Crystal	Space group	Theory	Remark	Density of states within about 0.2 eV of the Fermi level [states/eV per atom]	Spin polarisation near the Fermi level [%]	Largest spin moment on one atom [μB]	experiment
Co	R-3m	HSE06 hybrid DFT	doubtful: the run may have ended in a false, metastable or unconverged electronic or spin state	0.347	-34.57	2.177	Co (P63/mmc): ordered moment 1.72 μB (for Co, 0 K, neutron diffraction)